First-principles data

Task: estimate the DFT (r2SCAN) result for SrRh4Si4 (P42/nmc).
Answer: colour CIELAB (L*) 75, colour CIELAB (a*) -4, colour CIELAB (b*) 4 and colour CIELAB (C*) 6

Task: estimate the DFT (r2SCAN) result for tetragonal Au₅InTe (P4/mmm).
Answer: nearest neighbours (Au–Au) 2.94 Å, nearest neighbours (Au–In) 2.94 Å and nearest neighbours (Au–Te) 2.96 Å

Q: What does r²SCAN+U+rVV10 give for monoclinic CaFe₂Cl₈ (C2/c)?
A: The distance to the next valence band of its spin is 0.02 eV.

Q: What does DFT (r2SCAN) give for Y3Al3Ge2 (Cmcm)?
A: The resistivity times mean free path along worst axis is 28.8 ×10⁻¹⁶ Ω m².

Task: estimate the DFT (r2SCAN) result for orthorhombic La₁₂SnSi₅ (Immm).
Answer: largest spin moment within a sphere 0.19 μB

Q: What does DFT (r2SCAN) give for Mg2Zr2Pd3 (R3m)?
A: The interband ε2 (3 eV) is 11 and the interband ε2 (5 eV) is 7.9.

Task: estimate the r²SCAN+rVV10 result for orthorhombic Ba₃P₃I₂ (Pnma).
Answer: colour CIELAB (L*) 51, colour CIELAB (a*) -3, colour CIELAB (b*) -6 and colour CIELAB (C*) 6

Task: estimate the r²SCAN+U result for triclinic Ba₁₀CuZn₄W₅O₃₀ (P1̄).
Answer: site moments (Cu) 0.75 μB